First-principles data

- α-quartz germanium oxide, vacant O site complexed with an Y dopant on a Ge site: DFT (r2SCAN) (remark: a lower state of Y_Ge–v_O(+2) may be missing) charge-state transition level (2+/1+) referenced to the VBM 0.14 eV
- CuZn2AlSe4 (I-42m), Si dopant on an Al site: hybrid DFT (HSE06) (remark: further charges may be stable) charge-state transition level (1+/1−) referenced to the VBM 2.12 eV, charge-state transition level (1+/1−) under the CBM 0.11 eV